Simulation summary

substitutional C on an O site with added H near the amorphous HfO2/amorphous InGaZnO4 interface, 3.7 Å deep in a-InGaZnO4, measured from interface 2 by r²SCAN (remark: one site in one model; the passivant doesn't stay bonded at the defect; its depth differs with its charge; this method missed its lab check) => O-H bond length, charge state +7 1.002 Å, harmonic O-H stretching-mode wavenumber (q = +7) 2990 cm⁻¹, anharmonic O-H stretch vibration wavenumber, q = +7 2542 cm⁻¹, harmonic ν(O-D) at q = +7 2177 cm⁻¹, anharmonic O-D stretch wavenumber at charge state +7 1950 cm⁻¹
Pd in place of one Si atom 3.0 Å below the Co/Si-terminated CoSi(100) surface by BEEF-vdW on rescaled rev-vdW-DF2 geometries (remark: the same calculation in rev-vdW-DF2 missed its lab check on pure metals) => segregation energy ΔE_seg referenced to a like site 4.4 Å beneath the surface (negative values favour this site) -0.05 eV
aqueous-phase scission of the Si-N linkage of the cluster Si(NH2)F2-N(SiH3)2 (model for Si3N4) by HO2⁻, keeping the anion's O-O bond unbroken, with 3 extra explicit water molecules and 1 M etchant, via an associative route by LC-ωPBE-D3(BJ)/SMD//B3LYP-D4 (remark: this method missed its lab check; the vibrations don't confirm a saddle) => free energy of the Si–O bond-forming transition state TS3 relative to the isolated reactants at 25 °C 7.3 kJ/mol
Co(Me-amd)2/O2 thermal ALD of Co on Co(0001), doses: 10 Pa for 2 s then 100 Pa for 10 s, with 5 s purges, Me-amd: N,N'-dimethylacetamidinate by a mean-field microkinetic model on optB88-vdW//rev-vdW-DF2 (worse than guessing on published processes) (remark: this model missed its lab check; the growth of metal is probably false, as such processes give oxides; the model has no sink for the precursor's carbon, so any that stays limits growth; saturation is unsure, as dense layers rebuild the surface; self-limited growth, with solid Co3O4 favoured) => net number of Co atoms deposited per unit area per cycle at 300 °C 1.5 atoms/nm²